First-principles data

1. LaRuGeF (space group P4/nmm, no. 129): DFT (r2SCAN) imaginary part of the interband dielectric function at 3 eV 11, imaginary part of the interband dielectric function at 5 eV 9.2
2. KTl2MnBr6 (space group P-1): r2SCAN+U+rVV10 Js 0.14 T
3. Ca3Fe3N5 (space group P-1, no. 2): DFT (r2SCAN) bulk elastic modulus 110 GPa
4. Sr2PtAl (space group Amm2, no. 38): DFT (r2SCAN) unscreened Drude plasma frequency ħω_p 3.66 eV, lowest principal unscreened plasma frequency 2.14 eV, lowest plasmon energy 6.67 eV, LSPR quality factor −ε′/ε″ (λ = 633 nm) 0.57, solar-weighted absorptance of an optically thick sample 42 %, T_lum (film thickness 10 nm) 48 %
5. TiV2Pd (space group Ama2, no. 40): DFT (r2SCAN) average volume per atom 14.6 A^3/atom
6. Ca2MgSn3Te6 (space group C2/m, no. 12): r2SCAN+rVV10 energy spacing of the two uppermost valence bands 0.88 eV
7. Ba2Pt2In (space group Immm, no. 71): DFT (r2SCAN) reflectivity at 450 nm 40 %, reflectivity at 550 nm 49 %, reflectivity at 633 nm 50 %, reflectivity at 650 nm 51 %
8. C10H16Br6In2P2 (space group Pm, no. 6): r2SCAN+rVV10 electron effective mass 1.80 m₀